r2SCAN on HSE06 geometries run on tetragonal GeO₂, Hg at the Ge position (Hg_Ge), charge -1, spin 1/2, about D2h symmetry, nucleus: Ge with 6 O at 1.78 to 1.93 Å, 3.5 Å from the atom with the most spin, mean of 4 alike finished: CQ(⁷³Ge) = 42.3 MHz, integrated spin magnetization in the atom's Voronoi volume = -0.001 electrons